| Compound | Space group | Case | experimental value | Theory | Remark | Result |
|---|---|---|---|---|---|---|
| OsNi6Cu | P4/mmm | - | - | vdW-DF-cx | - | density of states N(E) averaged over approximately EF ± 0.2 eV 1.249 states/eV per atom |
| ZrSnSSe3 | Cm | +0.8% biaxial strain in the (100) plane | - | r²SCAN+D3(BJ) | - | volume per atom 26 Å^3/atom |
| P | R-3m | at 6 GPa | P (black phosphorus, Cmce) at ambient pressure: band gap 0.31 eV (single crystal, direct, bulk) | SCAN+rVV10 | - | calculated minimum direct band gap 1.180 eV |
| TaPdNi2 | P4/mmm | - | - | PET-OMat-S (machine-learned potential) | - | volume per atom 14 Å^3/atom |
| Cs2CrBr6 | Fm-3m | +3% uniaxial strain along [110], other dimensions held | - | r2SCAN | - | net magnetic moment μ 0.3 μB per atom |
| Au3VSSe3 | R3m | - | - | PBEsol | - | formation energy from the elements -0.2 eV/atom |
| RuAu3Al4 | P4/mmm | - | - | LDA | - | formation energy from the elements -0.4 eV/atom |
| In6AlSb7 | R3m | +2% uniaxial strain along [0001] | - | r2SCAN | - | avg. transverse strain εT -0.413 % |
| AuCd2GaS4 | I-42m | on the lattice of AgCd2GaS4 | - | r2SCAN | - | calculated E_gap 0.7 eV |
| MgLaYAl | P42/mmc | - | - | HSE03 | doubtful: it includes the strain energy of another functional's geometry | configurational energy (F-43m ordering taken as zero) 20.43 meV/atom |
| ordered Sr0.5Ca0.5Y2O4 | F-43m | -1.6% biaxial strain in the (001) plane | - | HSE06+BSE | - | refractive index n at 589 nm with electron-hole interaction 1.987 |
| TiV2CrN4 | Imma | Imma order with 46% unlike pairs | - | MACE-MPA-0 (machine-learned potential) | - | volume per atom 9 Å^3/atom |